r²SCAN run on amorphous Ga-Zn-O with Ga:Zn = 1:5, Zn atom (bonded to 3 O and 1 H; to 4 O without the defect; 1.74 Å from the defect) at an O vacancy holding two H (charge +2; as one H on metal and a hydroxyl; the missing O was bonded to 4 Zn; nearest metals Zn at 1.9 Å, Zn at 2.0 Å, Zn at 2.4 Å, Zn at 2.7 Å and Zn at 3.5 Å) (remark: such values missed their lab check; a learned potential made the glass) finished: ⁶⁷Zn quadrupole coupling C_Q (eQV_zz/h) = 21.8 MHz, EFG asymmetry parameter η = 0.64
LAK on r2SCAN geometries run on amorphous In-Zn-O with In:Zn = 1:5, Zn atom (bonded to 4 O; 2.88 Å from the defect) at an O vacancy (charge +2; the missing O was bonded to 4 Zn; nearest metals Zn at 1.9 Å, Zn at 2.0 Å, Zn at 2.1 Å, Zn at 2.9 Å and Zn at 3.3 Å) (remark: such values missed their lab check; a learned potential made the glass) finished: ⁶⁷Zn quadrupole coupling C_Q (eQV_zz/h) = 17.1 MHz
LAK on r2SCAN geometries run on amorphous In-Zn-O with In:Zn = 1:2, Zn atom (bonded to 4 O at 1.99 to 2.10 Å), quenched sample no. 4, free of defects (remark: such values missed their lab check; a learned potential made the glass) finished: ⁶⁷Zn quadrupole coupling C_Q (eQV_zz/h) = 21.3 MHz
LAK on r2SCAN geometries run on amorphous Ga-Zn-O with Ga:Zn = 1:1, Zn atom (bonded to 4 O; to 3 O without the defect; 3.67 Å from the defect) at an O vacancy (charge 0; the missing O was bonded to 2 Ga and 1 Zn; nearest metals Ga at 1.5 Å, Ga at 1.7 Å, Ga at 3.5 Å, Ga at 3.6 Å and Zn at 3.6 Å) (remark: such values missed their lab check; a learned potential made the glass; includes a lasting rearrangement of the glass) finished: ⁶⁷Zn quadrupole coupling C_Q (eQV_zz/h) = -24.9 MHz
LAK on r2SCAN geometries run on amorphous In-Zn-O with In:Zn = 1:3, Zn atom (bonded to 4 O; to 5 O without the defect; 3.95 Å from the defect) at an O vacancy (charge +2; the missing O was bonded to 4 Zn; nearest metals Zn at 1.9 Å, Zn at 2.1 Å, Zn at 2.4 Å, Zn at 2.9 Å and Zn at 2.9 Å) (remark: such values missed their lab check; a learned potential made the glass) finished: ⁶⁷Zn quadrupole coupling C_Q (eQV_zz/h) = 14.9 MHz
HSE06 on r2SCAN geometries run on a-InGaZnO (In:Ga:Zn = 1:3:6), Zn atom (bonded to 4 O; 3.73 Å from the defect) at an O vacancy (charge 0; the missing O was bonded to 1 Ga and 2 Zn; nearest metals Zn at 1.3 Å, Ga at 1.6 Å, Ga at 2.8 Å, Zn at 2.9 Å and Zn at 3.4 Å) (remark: such values missed their lab check; a learned potential made the glass) finished: ⁶⁷Zn quadrupole coupling C_Q (eQV_zz/h) = 32.5 MHz
r2SCAN with semicore states run on amorphous Ga-Zn-O with Ga:Zn = 1:2, Zn atom (bonded to 4 O at 1.90 to 2.02 Å), quenched sample no. 4, free of defects (remark: such values missed their lab check; a learned potential made the glass) finished: ⁶⁷Zn quadrupole coupling C_Q (eQV_zz/h) = 28.8 MHz
HSE06 on r2SCAN geometries run on a-InGaZnO (In:Ga:Zn = 2:1:3), Zn atom (neighbours O at 1.88, 2.00 and 2.08 Å; H at 1.62 Å; nearest metal In at 2.82 Å; 1.62 Å from the defect) at interstitial H (charge -1; as H on metal; nearest metals Zn at 1.6 Å, In at 1.9 Å, Zn at 2.4 Å, Zn at 2.5 Å and Ga at 2.9 Å) (remark: such values missed their lab check; a learned potential made the glass; usually not the lowest form at this charge) finished: ⁶⁷Zn quadrupole coupling C_Q (eQV_zz/h) = -29.0 MHz, EFG asymmetry parameter η = 0.20